DFT results

Calculations on a Cr_{Al} center in wurtzite AlN (charge -2, spin 5/2, about C3v symmetry, nucleus: Al with 4 N at 1.88 to 1.89 Å, 5.1 Å from the atom with the most spin) with PBEsol on HSE06 geometries yield a quadrupole coupling constant CQ(²⁷Al) of -0.54 MHz and a site spin magnetisation (Voronoi-cell integration) of 0.005 electrons.
Calculations on N on O's site next to Zn on Al's site in alpha-Al2O3 in R-3c (charge -1, spin 1/2, about C1 symmetry, nucleus: Al with 5 O at 1.87 to 1.98 Å and 1 N at 1.88 Å, 1.88 Å from the atom with the most spin) with r2SCAN on HSE06 geometries yield a quadrupole coupling constant CQ(²⁷Al) of -6.21 MHz and a site spin magnetisation (Voronoi-cell integration) of 0.000 electrons.